DFT results

alpha-Al2O3 (R-3c), F on O's site next to interstitial H, charge -2, atom: O with 3 Al at 1.80 to 1.85 Å and 1 F at 2.29 Å, 2.3 Å from the defect; DFT (r2SCAN) (remark: leaves out electrons in basins with no nucleus); ground-state partial charge on oxygen from Bader analysis: -1.65 e; change in O Bader charge relative to the perfect crystal: 0.02 e
α-cristobalite SiO2(101) with 4.9 single silanols per nm², surface O atom (bonded to H and Si, and to In of the adsorbate; donating an H bond to O; 0.2 Å below the adsorbate-free surface's top heavy atom) beside intact adsorbed InMe3, coverage 0.61 per nm²; r²SCAN on r²SCAN+rVV10 geometries; initial-state Bader charge of O (no core hole): -1.48 e; net Bader charge of the core-ionized oxygen atom, core-hole charge included: -0.89 e